Calculations on PdPt$_{3}$Ge$_{2}$ [No. 26] with DFT (r2SCAN) yield a heat of formation of -0.43 eV atom⁻¹.